Calculated properties

formula  space group  functional  formation energy from the elements [eV per atom]
Au4S4IBr3  P1  optB88-vdW  -0.26